First-principles data

Within MS-PBEl, Si4C3Ge (P-43m) (+1.5% biaxial strain in the (001) plane) (remark: doubtful: the k-mesh, or the interpolation on it, may be too coarse) is found to have a DOS near EF (about ±0.2 eV) of 0.129 states/eV per atom.

Rb2NaIrO6 (Fm-3m) was studied in MS0 (remark: doubtful), where its orientationally averaged effective hole mass (harmonic average) equals 3.186 m_e.

Within r²SCAN+D3(BJ), C2H3CuClN (P21/m) is found to have a formation energy from the elements of -0.13 eV per atom.

Within DFT-r2SCAN, orthorhombic nickel germanide (Pnma) (-2% biaxial strain in the (001) plane) is found to have a DOS near EF (about ±0.2 eV) of 0.334 states/eV per atom and a ⟨σ∥⟩ (tension positive) of -4.861 GPa.

Ni3W (Pm-3n) was studied in DFT-PBEsol (remark: without LO-TO splitting), where its highest Γ-point phonon frequency equals 422 1/cm.

Within DFT-HSE06, CuO (F-43m) (+2.4% uniaxial strain along [110], other dimensions held) is found to have an average vF of 3.879 10⁵ m/s.

Within optB86b-vdW, Sc2NiS4 (C2/m) (remark: not the ground state) is found to have an orientationally averaged effective hole mass (harmonic average) of 0.947 m_e and a maximum atom-resolved spin moment of 1.234 Bohr magnetons.

Within SCAN, V2WMo (Fm-3m) is found to have a DOS near EF (about ±0.2 eV) of 0.738 states/eV per atom and an average vF of 6.094 10⁵ m/s.

Within MACE-MPA-0 (machine-learned potential), yttrium niobate (YNbO4) (Cmc21) is found to have a frequency of the lowest Γ-point optical mode (negative values denote imaginary frequencies) of 69.02 1/cm.

Within DFT-PBEsol, ZnCdMg2Se4 (Cm) is found to have an aggregate shear-wave velocity VS of 1.946 km/s and a Debye temperature derived from elastic moduli of 221.0 K.

BaSbBiO6 (P312) was studied in MS-PBEl, where its formation energy from the elements equals -1.60 eV per atom.

GaSn2O (R3m) was studied in MACE-MPA-0 (machine-learned potential), where its formation energy from the elements equals -0.49 eV per atom.

ZnMnLa6N2 (I4/mmm) was studied in vdW-DF2, where its net magnetization equals 0.33 μB/atom.

IrRuMoO6 (P3m1) was studied in mBEEF, where its net magnetization equals 0.22 μB/atom.

Within DFT-r2SCAN, Sb3AlNAs3 (Cm) (+3% biaxial strain in the (001) plane, other dimensions held) (remark: doubtful: it relaxed to a cell whose proportions differ from the given one's by over 8%) is found to have a frequency of the lowest Γ-point optical mode (negative values denote imaginary frequencies) of 26.70 1/cm.

Within DFT-HSE06, SrHfAs2O8 (P-3m1) is found to have a computed smallest valence-to-conduction band gap at the same k-point of 5.836 eV.